Computed values

We ran r2SCAN on TiNbCAs [P63mc] and found that its interband imaginary permittivity ε″ at 3 eV is 14 and its interband imaginary permittivity ε″ at 5 eV is 10.
When Sr2CuS3 [Immm] is calculated with r2SCAN, the interband imaginary permittivity ε″ at 0.5 eV is 0.00, the interband imaginary permittivity ε″ at 0.75 eV is 0.02, the interband imaginary permittivity ε″ at 1 eV is 0.46, the interband imaginary permittivity ε″ at 1.25 eV is 0.45, the interband imaginary permittivity ε″ at 1.5 eV is 0.36 and the interband imaginary permittivity ε″ at 2 eV is 0.74.
We ran r2SCAN on Zr5Fe4Ag [P4/mmm] and found that its interband imaginary permittivity ε″ at 3 eV is 17 and its interband imaginary permittivity ε″ at 5 eV is 9.9.
We ran r2SCAN on LaRhPt2Ga4 [R-3m] and found that its interband imaginary permittivity ε″ at 0.5 eV is 20, its interband imaginary permittivity ε″ at 0.75 eV is 44, its interband imaginary permittivity ε″ at 1 eV is 49, its interband imaginary permittivity ε″ at 1.25 eV is 29, its interband imaginary permittivity ε″ at 1.5 eV is 19 and its interband imaginary permittivity ε″ at 2 eV is 14.